Calculated properties

We ran EAM (force field) on Au5Cu in P4/mmm and found that its volume per atom is 16 Å³/atom.
We ran r2SCAN on Zr4Al3 in P6/mmm and found that its volume per atom is 20 Å³/atom.
When Cu7AgP4 in P-43m is calculated with r2SCAN, the crystallographic density Dx is 6.641 g/cm³, the mean nearest-neighbour distance is 2.364 Å, the length of lattice vector a is 5.531 Å, the average nearest-neighbor distance around Cu (CN = 4) is 2.383 Å and the average nearest-neighbor distance around Ag (CN = 4) is 2.490 Å.
When stannite-type Cu2ZnGeS4 (+0.8% uniaxial deformation along [001]) is calculated with PBEsol, the strain energy per atom is 0.224 meV/atom and the applied uniaxial stress (σ > 0 for tension) is 0.498 GPa.
We ran HSE06 on NiSnF6 in R-3 (pressurized to 5 GPa) and found that its magnetic moment is 0.2 Bohr magnetons per atom.
When Ca2SnO4 in Pbam ((001) in-plane biaxial strain of -3%) is calculated with HISS, the calculated band-gap energy is 5.5 eV. In experiments on unstrained Ca2SnO4 (Pbam), the band gap is 5.05 eV.
When Ti2TaSb in P4/mmm is calculated with PBEsol, the volume per atom is 18 Å³/atom.
We ran r²SCAN0 on Sc5In3N8 in R-3m and found that its volume per atom is 12 Å³/atom.